Sr2Pt3AgSn4 (P-4m2) was studied in HSE, where its density of states within about 0.4 eV of the Fermi level equals 0.367 states/eV per atom.

The (010) surface of Rh2O3(II)-type gallium oxide (thickness t = 10.0 Å) was studied in TM, where its ionization energy equals 6.69 eV.

Within GGA-PBEsol, a neutral Pd antisite on the Pt site (site 1 of 2) in Ba6Pt2PdAu (R3) (30-atom supercell, referenced to the pure elements) is found to have a formation energy of 0.53 eV.

A neutral O interstitial defect in HfCo6As4 (P-6m2) (33-atom supercell, referenced to the pure elements) was studied in HSE (remark: doubtful: it includes the strain energy of another functional's geometry), where its formation energy equals 1.84 eV.

The (101) surface of Ge (germanium) (P42/mnm) (slab thickness 9.7 Å, H-passivated) was studied in r²SCAN, where its electron affinity equals 3.43 eV.

The (110) surface of Au2AgAl (P4/mmm) (thickness t = 4.4 Å) was studied in HSE, where its density of states within about 0.2 eV of the Fermi level equals 0.474 states/eV per atom.

Within sX-LDA, a two-dimensional (2D) nanosheet of YbOBr (ytterbium oxybromide) (P4/nmm) (3 layers thick) (remark: 4f levels left out) is found to have a calculated smallest direct gap of 5.428 eV.

Within SevenNet-l3i5 (machine-learned potential), V3MnGa2C2 (P3m1) is found to have a bulk modulus of 160 GPa.

Within HSE, the (100) surface of GdNi4As2 (P42/mnm) (3.6 Å film) (remark: doubtful) is found to have a work function of 4.42 eV.

Ta substituting for Zr in Hf4ZrCu (P4/mmm) (1 in 4) was studied in GGA-PBEsol, where its substitution energy equals 0.55 eV.

Within GGA-PBEsol, Ba2ZnIn (Fm-3m) is found to have a volume of 34.4 Å³ per atom.

Within HSE, a neutral W-site vacancy (4-fold site) in YAgW2O8 (C2/m) (24-atom supercell, referenced to the pure elements) is found to have a formation energy of 17.00 eV.

A Sr dopant on a La site in Cs2LaLuS4 (P-3m1) (substitution level 1/4) was studied in r²SCAN+rVV10 (remark: doubtful), where its net spin moment of the cell equals 0.334 μB and its largest spin moment on one atom equals 0.032 μB.

Within WC, Sn3SeTe2 (P-3m1) is found to have a calculated band gap of 0.00 eV.

Nb2Si2BiSb (P4mm) was studied in r²SCAN, where its density equals 8.382 g/cm³, its mean distance to the nearest neighbour equals 2.722 Å, its mean distance from Sb to its 9 nearest neighbours equals 3.101 Å and its mean distance from Bi to its 9 nearest neighbours equals 3.107 Å.

MnFeCo2As2 (Pmc21) was studied in SevenNet-l3i5 (machine-learned potential), where its volume equals 12.7 Å³ per atom.

Within HSE12s, the (010) surface of CuCdGaS3 (Cm) (thickness t = 5.7 Å) is found to have an ionization energy of 6.10 eV.

The (110) surface of TiNb (Pm-3m) (9.1 Å film) was studied in HSE (remark: doubtful: it includes the strain energy of another functional's geometry), where its surface energy equals 1.89 J/m².

CaMgGe (P31m) was studied in BLYP (remark: doubtful: the k-points may have missed a band edge, or a crossing of bands), where its calculated gap between filled and empty levels equals 0.141 eV.

Within r²SCAN+SOC, the (010) surface of Sc5TiAs6 (C2/m) (thickness t = 11.4 Å) is found to have a work function of 3.81 eV.

Within optB88-vdW, the (010) surface of LuH2O2Cl (P21/m) (thickness t = 6.9 Å) (remark: doubtful: it includes the strain energy of another functional's geometry) is found to have a surface energy of 0.76 J/m².

Within r²SCAN, a neutral S-site vacancy (site 3 of 4) in Ta2NbWS8 (P-6m2) (36-atom supercell, referenced to the pure elements) (remark: doubtful: it includes the strain energy of another functional's geometry) is found to have a formation energy of 2.73 eV.

Within OFR2, a neutral Ta-site vacancy (16-fold site) in Ta4Cr9 (R-3m) (52-atom supercell, Cr-rich conditions) (remark: doubtful: it includes the strain energy of another functional's geometry) is found to have a formation energy of 4.98 eV.

A Cd dopant on an Al site in WAl12 (Im-3) (substitution level 1/24) was studied in GGA-PBEsol, where its density of states within about 0.4 eV of the Fermi level equals 0.384 states/eV per atom.

Within GGA-PBEsol, V2Ru (P-3m1) is found to have a lowest optical phonon at the zone centre (negative if imaginary) of 221.2 cm⁻¹.

An Al dopant on an As site (next to 6 Cr and 3 Ti) in TiCrAs (P-62m) (substitution level 1/9) was studied in r²SCAN (remark: doubtful: it relaxed to a cell whose proportions differ from the given one's by over 8%), where its density of states within about 0.4 eV of the Fermi level equals 0.582 states/eV per atom, its spin polarisation near the Fermi level equals 14.42 %, its net spin moment of the cell equals 17.29 μB and its largest spin moment on one atom equals 2.685 μB.

Within r²SCAN, Pb substituting for In (site 2 of 3) in BiIn3Se6 (P21/m) (1 in 12) is found to have a substitution energy of 0.99 eV.

Within BLYP, VPt14Ni (P4/mmm) is found to have a density of states within about 0.4 eV of the Fermi level of 1.329 states/eV per atom, a spin polarisation near the Fermi level of -3.13 % and a largest spin moment on one atom of 0.507 μB.

Zn4SeTe3 (P3m1) was studied in PET-MAD-S 1.6 (machine-learned potential), where its shear modulus (Hill average) equals 25.33 GPa, its Young's modulus (Hill average) equals 64.94 GPa, its elastic constant C11 equals 85.00 GPa, its elastic constant C12 equals 34.72 GPa, its elastic constant C13 equals 26.61 GPa and its elastic constant C33 equals 100.8 GPa.

A Cd dopant on an Al site in Nb4AlC3 MAX phase (25% Cd-doped) was studied in optB86b-vdW, where its density of states within about 0.4 eV of the Fermi level equals 0.319 states/eV per atom.

Within WC, the (100) surface of Zr2TaGe2 (P4/mbm) (thickness t = 6.9 Å) is found to have a work function of 3.78 eV.

Within r²SCAN, the (11-20) surface of BaCeN2 (P63/mmc) (thickness t = 5.5 Å) is found to have a surface energy of 0.94 J/m².